Computed values

Calculations on La3In [P6_3/mmc] (-3.6% isotropic strain within the (10-10) plane) with DFT-PBE yield a calculated energy band gap of 0.00 eV. When unstrained La3In (Pm-3m) is measured, the band gap is 0 eV (a metal, no gap).